Simulation summary

| Formula | System | Theory | Remark | Result |
|---|---|---|---|---|
| amorphous SiO$_{2}$ surface at a coverage of 4.1 Si-CH$_{3}$ groups per nm² | C atom (in a molecule with no bond to the surface; bonded to H, 2 C and Hf; one of 5 alike) of intact adsorbed HfCp(NMe2)3, coverage 0.69 per nm² | r2SCAN ΔSCF on r2SCAN+rVV10 geometries | its lab check passed, but had no case like this; one small patch, and a learned potential made the glass | binding energy E$_{b}$ of the carbon 1s level with respect to the vacuum level of the surface without adsorbates (calibrated to one measured line) 289.17 eV |
| bare W(110) | C atom (bonded to O and 2 C, and to W of the surface) of intact adsorbed acetone, coverage 0.88 per nm² | RPBE ΔSCF on r2SCAN+rVV10 geometries | its lab check passed, but had no case like this | C 1s binding energy (referenced to the Fermi level, calibrated to one measured line) 285.12 eV |
| Ru(0001), with a quarter layer of O in hcp hollows (2×2) | C atom (bonded to 3 C and Ru; one of 2 alike) of intact adsorbed tricarbonyl(2,3-dimethylbutadiene)ruthenium, coverage 0.99 per nm² | r2SCAN ΔSCF on r2SCAN+rVV10 geometries | its lab check passed, but had no case like this; at best metastable, as a reacted form is lower | C 1s binding energy (referenced to the Fermi level, calibrated to one measured line) 284.82 eV |
| hydroxylated monoclinic HfO$_{2}$($\bar{1}$11) surface (2.3 terminal OH/nm², 2.3 bridging OH/nm²) | C atom (in C6H18HfN3O3; bonded to 3 H and N; one of 5 alike) of the adsorbed product of the step O-Hf(NMe2)3* + O3 → O-Hf(NMe2)2(NMeCH2-OOOH)* (earlier: Hf(NMe2)4 binds at O-H and loses NMe2 as HNMe2), coverage 0.76 per nm² | r2SCAN ΔSCF on r2SCAN+rVV10 geometries | its lab check passed, but had no case like this; the product may have lower forms | binding energy E$_{b}$ of the carbon 1s level with respect to the vacuum level of the surface without adsorbates (calibrated to one measured line) 290.22 eV |
| bare alpha-Al$_{2}$O$_{3}$ (0001) | C atom (bonded to H, 2 C and Mg; C-C 1.40 to 1.45 Å, C-Mg 2.50 Å) of intact adsorbed MgCp2, coverage 0.73 per nm² | HSE06 ΔSCF on r2SCAN+rVV10 geometries | its lab check passed, but had no case like this; partly dissociated, with a bond stretched by over 18% | binding energy E$_{b}$ of the carbon 1s level with respect to the vacuum level of the surface without adsorbates (calibrated to one measured line) 288.84 eV |
| amorphous InGaZnO4 with 6.9 OH per nm² | C atom (in CH3; bonded to 3 H, and to Ga of the surface) of reacted GaMe3 (split into C2H6Ga (on O) and CH3 (on Ga)), coverage 0.86 per nm² | HSE06 ΔSCF on r2SCAN+rVV10 geometries | its lab check passed, but had no case like this; one small patch, and a learned potential made the glass; the surface is metastable, as it has a lower form; other products may be lower | binding energy E$_{b}$ of the carbon 1s level with respect to the vacuum level of the surface without adsorbates (calibrated to one measured line) 288.40 eV |
| clean Mo(110) surface | C atom (bonded to 3 H and Si; one of 3 alike) of intact adsorbed SiMe3Cl, coverage 0.89 per nm² | PBEsol ΔSCF on r2SCAN+rVV10 geometries | its lab check passed, but had no case like this; at best metastable, as a reacted form is lower | C 1s binding energy (referenced to the Fermi level, calibrated to one measured line) 284.40 eV |
| clean Ir(111) surface | C atom (in C9H15Pt; bonded to H, 2 C and Pt, and to Ir of the surface; one of 2 alike) of the adsorbed product of the step Pt(MeCp)Me3 → C9H15Pt* + H* (Pt(MeCp)Me3 dissociates at a C-H bond of the ring's methyl), coverage 0.98 per nm² | r2SCAN ΔSCF on r2SCAN+rVV10 geometries | its lab check passed, but had no case like this; the product may have lower forms | C 1s binding energy (referenced to the Fermi level, calibrated to one measured line) 284.65 eV |
| β-Si3N4(0001) with 6.0 NH2 and 6.0 NH per nm² | C atom (in C3H9AlNO; bonded to H, O and 2 C) of the adsorbed product of the step N-AlMe(OiPr)* + NH3 → N-Al(NH2)(OiPr)* + CH4 (earlier: AlMe2(OiPr) monomer binds at N-H and loses Me as CH4), coverage 0.67 per nm² | HSE06 ΔSCF on r2SCAN+rVV10 geometries | its lab check passed, but had no case like this; the product may have lower forms | binding energy E$_{b}$ of the carbon 1s level with respect to the vacuum level of the surface without adsorbates (calibrated to one measured line) 290.41 eV |
| bare Si(100) in the p(2×2) buckled-dimer reconstruction | C atom (bonded to 3 H and N; C-N 1.48 Å; one of 5 alike) of intact adsorbed HfCp(NMe2)3, coverage 0.85 per nm² | PBEsol ΔSCF on r2SCAN+rVV10 geometries | its lab check passed, but had no case like this; partly dissociated, with a bond stretched by over 18% | binding energy E$_{b}$ of the carbon 1s level with respect to the vacuum level of the surface without adsorbates (calibrated to one measured line) 290.99 eV |
| gaseous (di-sec-butylamino)silane (SiH3(NsBu2)) | C atom (bonded to H, N and 2 C; one of 2 alike), isolated molecule | r2SCAN ΔSCF on r2SCAN+rVV10 geometries | - | binding energy E$_{b}$ of the carbon 1s level with respect to the vacuum level on a scale anchored to one measured peak 291.15 eV; C 1s XPS peak shift in binding energy, referenced to C with 4 bonded H neighbours in CH$_{4}$ vapour 0.31 eV; initial-state contribution to the carbon 1s chemical shift from carbon with 4 bonded hydrogen neighbours in CH$_{4}$ vapour 1.52 eV; electronic relaxation part of the carbon 1s XPS shift, referenced to C attached to 4 H in CH$_{4}$ vapour -1.21 eV |
| bare ($\bar{1}$11) surface of monoclinic ZrO$_{2}$ | C atom (bonded to H and 2 C; one of 5 alike) of intact adsorbed aniline, coverage 0.75 per nm² | HSE06 ΔSCF on r2SCAN+rVV10 geometries | its lab check passed, but had no case like this | binding energy E$_{b}$ of the carbon 1s level with respect to the vacuum level of the surface without adsorbates (calibrated to one measured line) 290.10 eV |
| zinc-blende ZnS(110), with one H2S for each top Zn, a third of them split into SH and H | C atom (in C6H18HfN3; bonded to 3 H and N; one of 6 alike) of the adsorbed product of the step S-H* + Hf(NMe2)4 → S-Hf(NMe2)3* + HNMe2, coverage 0.82 per nm² | HSE06 ΔSCF on r2SCAN+rVV10 geometries | its lab check passed, but had no case like this; the surface is metastable, as it has a lower form; the product may have lower forms | binding energy E$_{b}$ of the carbon 1s level with respect to the vacuum level of the surface without adsorbates (calibrated to one measured line) 290.23 eV |
| clean (110)-oriented RuAl surface | C atom (bonded to 3 H and C) of intact adsorbed EtSH, coverage 1.00 per nm² | PBEsol ΔSCF on r2SCAN+rVV10 geometries | its lab check passed, but had no case like this; at best metastable, as a reacted form is lower; the hole is probably overscreened in this small cell | C 1s binding energy (referenced to the Fermi level, calibrated to one measured line) 285.31 eV |